crystal & space group & case & method & remark & result \\
\hline
monoclinic CClO3Tl3 & Cm & - & DFT (PBEsol) & - & heat of formation -1.1 eV per atom \\
GdRuOs & Imma & - & DFT (r2SCAN) & - & net magnetic moment μ 2.1 μB per atom \\
rhombohedral CoInO3 & R3c & without spin polarization & DFT (PBE) & - & heat of formation -1.2 eV per atom \\
ZrSnF6 & R-3 & - & r2SCAN+U & without LO-TO splitting & ω_max(Γ) 599 cm⁻¹ \\